Computed values

| Crystal | Symmetry | Functional | Remark | Energy of mixing from SrSe and CaSe in the Fm-3m structure [meV/atom] |
|---|---|---|---|---|
| ordered Sr₀.₂₅Ca₀.₇₅Se | Pm3̄m | r2SCAN+D3(BJ) | doubtful: it includes the strain energy of another functional's geometry | 22.79 |